Calculated properties

Formula & Symmetry & Theory & Result \\
\hline
LaZr & Pbcm & DFT (r2SCAN) & ε$_2$^inter(0.5 eV) 86; ε$_2$^inter(0.75 eV) 70; ε$_2$^inter(1 eV) 60; ε$_2$^inter(1.25 eV) 43; ε$_2$^inter(1.5 eV) 37; ε$_2$^inter(2 eV) 26 \\
Ge2IBr3 & C2/m & r2SCAN+rVV10 & minimum germanium–bromine bond distance d$_{min}$ 2.61 Å; minimum germanium–iodine bond distance d$_{min}$ 2.90 Å \\